DFT results

| Formula | Symmetry | Case | observed | Theory | Remark | Magnetic moment [μ_B/atom] |
|---|---|---|---|---|---|---|
| CrAlF6 (chromium aluminum fluoride) | P4/mmm | P4/mmm ordering, 67% unlike pairs | - | HISS | - | 0.38 |
| Fe2RhCo2NiGa2 | P-4m2 | - | - | PBEsol | - | 1.14 |
| Mn2GeCl6 | C2/m | - | - | MVS | - | 1.11 |
| Ba3HfMn2O9 (barium hafnium manganese oxide) | P-3m1 | - | - | DD-r2SCANH | - | 0.00 |
| Rb2MnBr4 (rubidium manganese bromide) | I4/mmm | - | - | DD-RSH-CAM | not the ground state | 0.71 |
| Sb2RuFeO6 | Cm | -4.5% uniaxial strain along [100] | - | PBEsol | - | 0.45 |
| FeCo2Ni9 | P4/mmm | - | - | PBEsol | - | 0.95 |
| MnFe | Cmmm | +1.2% biaxial strain in the (010) plane | - | r2SCAN | doubtful: it relaxed to a cell whose proportions differ from the given one's by over 8% | 3.23 |
| intermetallic MnFeCoNi | Pmmm | - | MnFeCoNi (fcc, Fm-3m): saturation moment per atom = 0.19 μB (as-cast, not at 0 K) | MS2 | - | 0.27 |
| intermetallic FeIr4In3 | P4/mmm | (001) plane strained biaxially by -2.4% | - | PBEsol | - | 0.49 |
| Mn4FeRu3Ni4Al4 | P-43m | - | - | HSE06 | - | 1.39 |
| intermetallic Ta2Mn2Cr3Ru | Pmmm | - | - | PBEsol+SOC | doubtful | 0.26 |
| cerium fluorosulfide | P4/nmm | - | - | LDA | - | 0.29 |
| intermetallic Mn4PtNi5 | C2/m | - | - | r2SCAN | - | 1.86 |
| Fe-langasite Sr3Fe3Si2NbO14 | - | 120° magnetic order | - | LDA | - | 0.00 |
| γ-manganous sulfide | - | spin spiral, turn angle 90° | - | PBEsol | - | 0.00 |